[DD-PBE0 on HSE06 geometries] theta-Al2O3, F incorporated on the O sublattice complexed with Mg incorporated on the Al sublattice, charge -1, spin 1/2, on the O site with 3 Al at a mean 1.83 Å and the Al site with 6 O at a mean 1.93 Å, about C1 symmetry, nucleus: F with 2 Al at 1.85 to 1.89 Å and 1 Mg at 2.14 Å, part of the defect, 1.89 Å from the atom with the most spin (remark: this charge is never the stable one): Fermi contact hyperfine constant for ¹⁹F = 1113 MHz, axial component b of the fluorine-19 hyperfine interaction (A∥ = a_iso + 2b) = 56.6 MHz, spin density integrated over the atom's Voronoi cell = 0.085 electrons
[HSE06] monoclinic HfO2 (space group P2_1/c, No. 14), F incorporated on the O sublattice complexed with Lu incorporated on the Hf sublattice, charge +1, spin 1/2, on the O site with 3 Hf at a mean 2.08 Å, about C1 symmetry, nucleus: F with 2 Hf at 2.11 to 2.27 Å and 1 Lu at 2.22 Å, part of the defect, 2.8 Å from the atom with the most spin (remark: in a test radical the isotropic part was over 25% off the all-electron value): Fermi contact hyperfine constant for ¹⁹F = 0.21 MHz, axial component b of the fluorine-19 hyperfine interaction (A∥ = a_iso + 2b) = 4.60 MHz